## underdense amorphous InGaZnO4 of density 5.53 g/cm³, O atom (neighbours Ga at 1.84 Å (which has 4 O), Ga at 1.87 Å (4 O), In at 2.18 Å (6 O)), non-defective cell, melt-quench realization 4, spectrum broadened by 1 eV, photon energies calibrated using the experimental ZnO peak
r2SCAN with a full core hole results
remark: such values missed their lab check; a learned potential made the glass
onset of the O K-edge absorption (where the cross-section reaches 0.25 Mb): 532.56 eV
centroid of the O K-edge absorption (over 528 to 548 eV): 538.58 eV
peak energy of the O K-edge absorption (1st of 3 peaks): 534.2 eV
peak energy of the O K-edge absorption (2nd of 3 peaks): 536.8 eV
peak energy of the O K-edge absorption (3rd of 3 peaks): 545.7 eV